Formula, System, Method, Remark, Result
isolated Ru⁰–Ir⁰ atom pair, "b = 0 trajectory on the lowest electronic state found, as a function of relative translational energy", scalar-relativistic CCSD(T), "not checked against measurements; lacks spin-orbit coupling, which matters here", distance of closest approach (at 1 eV) 1.755 Å; distance of closest approach (at 3 eV) 1.689 Å; distance of closest approach (at 10 eV) 1.558 Å; distance of closest approach (at 30 eV) 1.391 Å; distance of closest approach (at 100 eV) 1.172 Å
isolated system of two neutral tellurium atoms, "b = 0 trajectory on the lowest electronic state found, as a function of relative translational energy", scalar-relativistic LDA, not checked against measurements, distance of closest approach (at 1 eV) 2.000 Å; distance of closest approach (at 3 eV) 1.933 Å; distance of closest approach (at 10 eV) 1.784 Å; distance of closest approach (at 30 eV) 1.566 Å; distance of closest approach (at 100 eV) 1.270 Å; distance of closest approach (at 300 eV) 1.008 Å
an isolated pair of neutral Ca and Pb atoms, "lowest electronic state found, head-on collision, by centre-of-mass energy", scalar-relativistic Hartree-Fock, not checked against measurements, distance of closest approach (at 300 eV) 0.898 Å; distance of closest approach (at 1000 eV) 0.647 Å; distance of closest approach (at 3000 eV) 0.4547 Å
isolated Ge⁰–La⁰ atom pair, "b = 0 trajectory on the lowest electronic state found, as a function of relative translational energy", scalar-relativistic LDA, not checked against measurements, distance of closest approach (at 1 eV) 1.904 Å; distance of closest approach (at 3 eV) 1.829 Å; distance of closest approach (at 10 eV) 1.667 Å; distance of closest approach (at 30 eV) 1.451 Å; distance of closest approach (at 100 eV) 1.164 Å; distance of closest approach (at 300 eV) 0.905 Å
an isolated pair of neutral Mg and P atoms, "lowest electronic state found, head-on collision, by centre-of-mass energy", scalar-relativistic ωB97M-V, not checked against measurements, distance of closest approach (at 1000 eV) 0.377 Å; distance of closest approach (at 3000 eV) 0.231 Å
isolated Ni⁰–Rh⁰ atom pair, "b = 0 trajectory on the lowest electronic state found, as a function of relative translational energy", scalar-relativistic ωB97M-V, not checked against measurements, distance of closest approach (at 1 eV) 1.728 Å; distance of closest approach (at 3 eV) 1.637 Å; distance of closest approach (at 10 eV) 1.472 Å; distance of closest approach (at 30 eV) 1.272 Å; distance of closest approach (at 100 eV) 1.031 Å; distance of closest approach (at 300 eV) 0.812 Å
isolated O⁰–Ne⁰ atom pair, "b = 0 trajectory on the lowest electronic state found, as a function of relative translational energy", scalar-relativistic Hartree-Fock, not checked against measurements, distance of closest approach (at 1 eV) 1.817 Å; distance of closest approach (at 3 eV) 1.551 Å; distance of closest approach (at 10 eV) 1.134 Å; distance of closest approach (at 30 eV) 0.855 Å; distance of closest approach (at 100 eV) 0.630 Å; distance of closest approach (at 300 eV) 0.4515 Å
isolated Fe⁰–Te⁰ atom pair, "b = 0 trajectory on the lowest electronic state found, as a function of relative translational energy", scalar-relativistic ωB97M-V, not checked against measurements, distance of closest approach (at 1 eV) 1.865 Å; distance of closest approach (at 3 eV) 1.776 Å; distance of closest approach (at 10 eV) 1.604 Å; distance of closest approach (at 30 eV) 1.385 Å; distance of closest approach (at 100 eV) 1.109 Å; distance of closest approach (at 300 eV) 0.863 Å